{"compound": "Si-N hydrolysis step in acidic wet etching of SiCN (modeled by the Si(NH2)3-N(CH3)2 cluster) with aqueous H3O⁺", "system": "3 further explicit waters, etchant at 1 mol/L, associative path", "method": "LC-ωPBE-D3(BJ)/SMD//B3LYP-D4", "remark": "this method missed its lab check; the change with temperature is unreliable; probably overstates the barrier, as another protonated group would leave first; ωB97M-V's Si-N barriers are far below those from measured etch rates", "log10(k_Eyring/s⁻¹) per bond at 80 °C with 1 mol/L etchant": 7.2, "log10(k_Eyring/s⁻¹) per bond at 160 °C with 1 mol/L etchant": 8.3}
{"compound": "H-covered Cu(110) at a coverage of 1.4 H atoms/nm², starting from the clean surface", "system": "reaction 1/2 H2(g) → H(surface), 0.72 nm² cell", "method": "r2SCAN+rVV10", "remark": "this method missed its lab check", "average reaction energy from zero to this coverage [eV]": -0.30}
{"compound": "Sr4Bi3", "space_group": "I-43d", "system": "r2SCAN structure", "method": "HSE06 + Boltzmann transport with a constant mean free path", "remark": "not checked against measurements; without dispersion, so weakly bound layers or chains may lie too far apart", "Δρ_⊥/ρ_0 (orbital, averaged over three axes, Bλ = 100 T·nm) [%]": 0.63, "Δρ_⊥/ρ_0 (orbital, averaged over three axes, Bλ = 1000 T·nm) [%]": 11, "orbital magnetoresistance with field parallel to current (average of three axes, B times mean free path = 100 T nm) [%]": 0.60, "orbital magnetoresistance with field parallel to current (average of three axes, B times mean free path = 1000 T nm) [%]": 6.7}
{"compound": "CFCO/Rh(211)", "method": "rev-vdW-DF2", "minimum adsorbate–surface O–Rh distance [Å]": 2.07, "minimum adsorbate–surface C–Rh distance [Å]": 2.02, "length of the O–C bond in the adsorbed state [Å]": 1.28, "r(C–C) within the adsorbate [Å]": 1.46, "length of the C–F bond in the adsorbed state [Å]": 1.36}
{"compound": "CH3CH adsorbed on Si-terminated ZrSi2(021) (axes c < a < b)", "method": "rev-vdW-DF2", "remark": "this method missed its lab check", "energy of formation from CH4(g) and H2(g) [eV]": 1.18}
{"compound": "surface-fluorinated α-Al2O3(0001), 15.3 F nm⁻²", "system": "ligand transfer F* + SiHCl(CH3)2 → Cl* + SiHF(CH3)2, which hands Cl to a top Al atom (originally bonded to 3 O and 3 F), 1.37 nm² cell", "method": "HSE06-D3(BJ)//r2SCAN+rVV10", "remark": "not checked against measurements; a surface atom is also pulled from its site; the product has a lower form", "overall reaction energy, separated reactants to separated products [eV]": 2.40, "product desorption energy [eV]": 0.91}
{"compound": "free-standing 2H-MoS2 monolayer with Ga at the S site", "method": "r2SCAN+rVV10", "remark": "not checked against measurements", "charge-neutral formation energy, solid Ga and α-S references [eV]": 3.45}
{"compound": "amorphous HfO2 with 6.7 OH per nm²", "system": "O atom (bonded to C and Hf, and to Hf of the surface; accepting an H bond from O; one of 3 alike) of intact adsorbed Hf(OMe)4, coverage 0.84 per nm²", "method": "r2SCAN on r2SCAN+rVV10 geometries", "remark": "one small patch, and a learned potential made the glass", "O Bader charge (ground state) [e]": -1.24, "Bader charge of O with the core hole (hole charge included) [e]": -0.74, "gain in QTAIM electron population of the adsorbate due to the core hole (exaggerates the charge transfer)": 0.24, "spread of the O 1s initial-state shifts across like atoms (highest minus lowest) [eV]": 0.18}
{"compound": "amorphous InGaZnO4 cooled from the melt at 3 K/ps", "system": "Ga atom (bonded to 4 O at 1.84 to 1.91 Å), defect-free, quenched sample 8", "method": "r2SCAN with semicore states", "remark": "such values missed their lab check; a learned potential made the glass", "C_Q(⁷¹Ga) [MHz]": -22.1}
{"compound": "atomic carbon adsorbed as a layer on Al-terminated Al3Ti(110)", "system": "1.4 nm² cell", "method": "rev-vdW-DF2", "remark": "not checked against measurements; the surface itself rearranges", "average formation energy per adsorbate at a coverage of 10.7 nm⁻², relative to gas-phase CH4 and H2 [eV]": 1.71, "average formation energy per adsorbate at a coverage of 12.1 nm⁻², relative to gas-phase CH4 and H2 [eV]": 1.71, "average formation energy per adsorbate at a coverage of 12.9 nm⁻², relative to gas-phase CH4 and H2 [eV]": 1.73}
{"compound": "Ta on Hf's site in a stack of monoclinic HfO2(001) between TaC(001) electrodes", "system": "3.3 Å from the electrode's outer plane at interface 1, in the monoclinic HfO2, at a site bonded to 1 C + 5 O, 7.5×10¹³ per cm²", "method": "DFT-PBEsol", "remark": "one site in one model; the defect moves or rebonds away from this site; includes another atom's leaving its site", "electron transfer to the electrode from the defect (QTAIM/Bader), number of electrons": 0.70, "Q_Bader(Ta) [e]": 2.50}
{"compound": "bare (110) face of RuAl", "system": "Al atom (in C2H6Al; bonded to 2 C, and to 2 Ru of the surface) of reacted AlMe2Cl (split into C2H6Al (on Ru) and Cl (on Al and Ru)), coverage 1.00 per nm²", "method": "r2SCAN ΔSCF on r2SCAN+rVV10 geometries", "remark": "not checked against measurements; other products may be lower", "Al 2p3/2 core-level shift with respect to Al bound to 2 C and Cl in gaseous dimethylaluminum chloride, after addition of the adsorbate-free surface work function [eV]": -3.12, "initial-state part of the Al 2p3/2 shift (relative to Al bonded to 2 C and Cl in gaseous AlMe2Cl, after adding the adsorbate-free surface's work function) [eV]": 0.03, "final-state (screening) part of the Al 2p3/2 shift (relative to Al bonded to 2 C and Cl in gaseous AlMe2Cl, after adding the adsorbate-free surface's work function) [eV]": -3.15}